| Compound | Symmetry | System | Theory | Remark | Result |
|---|---|---|---|---|---|
| Be3MgO4 | I-42m | - | GGA-PBE | - | density 2.944 g/cm³; mean distance to the nearest neighbour 1.708 Å; lattice constant a 4.066 Å; lattice constant c 7.869 Å; mean distance from the Mg site to its 4 nearest neighbours 1.923 Å |
| stannite HgCu2SiTe4 | - | (001)-plane biaxial strain: -3.6%, cell clamped out of plane | GGA-PBEsol | without LO-TO splitting | highest zone-center phonon frequency 389 cm⁻¹ |
| Ge5Sn7 | No. 8 | - | RPBE | doubtful: it includes the strain energy of another functional's geometry | formation energy 0.10 eV per atom |
| Nb2Ti3C2N3 | No. 44 | - | MACE-MPA-0 (machine-learned potential) | - | bulk modulus 280 GPa |